Simulation summary

At the r²SCAN level, substitutional Zr on the Si site near the interface of orthorhombic Hf$_{0.5}$Zr$_{0.5}$O$_{2}$(100) on amorphous SiO$_{2}$ (interface 1, depth 1.1 Å into a-SiO$_{2}$, 4 oxygen neighbors) (remark: one site in one model; one charge is only metastable; the same calculation in HSE06 missed its lab check) shows a transition level above valence band of orthorhombic Hf0.5Zr0.5O2 (0/-1) of 4.71 eV.

According to TASK, H interstitial defect in the vicinity of the orthorhombic Hf$_{0.5}$Zr$_{0.5}$O$_{2}$(100)/a-Al$_{2}$O$_{3}$ interface (depth 0.2 Å in o-Hf$_{0.5}$Zr$_{0.5}$O$_{2}$ (from interface 2), 1 O neighbours at q = +1, 1 Al neighbours at q = -1) (remark: one site in one model; a metastable level in HSE06; the H stays a proton, with its electrons on the stack's own atoms; its depth differs with its charge; the same calculation in HSE06 missed its lab check) has a transition level above valence band of orthorhombic Hf0.5Zr0.5O2 (0/-1) of 1.50 eV.